Computed values

DFT (r2SCAN) gives cubic perovskite BaPaO3 a net magnetization of 0.20 μ_B/atom.

SevenNet-0 (machine-learned potential) predicts that SnSi3CGe3 (Cm) has a mean atomic volume of 19.8 Å³ per atom.

MACE-MPA-0 (machine-learned potential) predicts that Ta2MoN3 (P-62m) (remark: without LO-TO splitting) has a highest Γ-point phonon frequency of 437 1/cm.

PW91 gives CsKMoF6 (F-43m) a DOS within ~0.2 eV of EF of 0.819 states/eV per atom, a spin polarisation in the vicinity of the Fermi level of 100 % and a maximum local spin moment of 1.635 μB.

DFT (PBEsol) predicts that Ruddlesden–Popper Sr3Co2O5Cl2 has a DOS within ~0.4 eV of EF of 0.561 states/eV per atom and a spin polarisation in the vicinity of the Fermi level of -66.94 %.

DFT-LDA gives a sheet of TiPt2Se3S3 (remark: doubtful) an E_vac − EF of 5.54 eV.

DFT-LDA gives MnFePd3Co3 (P2/m) a net magnetization of 1.49 μ_B/atom.

DFT (PBEsol) gives CaZnSeTe (P3m1) a ΔEf of -1.01 eV/atom.